Simulation summary

La₂MoO₅ (space group #83); r2SCAN; Curie–Weiss temperature: -464 K
KCd₂MoF₈ (space group #10); r2SCAN+U; Curie–Weiss temperature: 0.66 K